Calculated properties

## a shorted capacitor of wurtzite Al0.67Sc0.33N (0001) between Ti-ended TiN(111) electrodes, 8 cation planes thick, ordered alloy with zigzag chains of the rarer cation, rock-salt TiN strained to fit the film, abrupt single-domain model, polarized from bottom to top, with one added N atom in the layer of cation plane 5 from the bottom, one per 55 Å², neutral cell
RPBE on r2SCAN+rVV10 geometries results
remark: not checked against measurements; the electrode is strained by up to 5.6%
ΔE_f(added N), N₂ reference at 0 K, uncorrected: 3.20 eV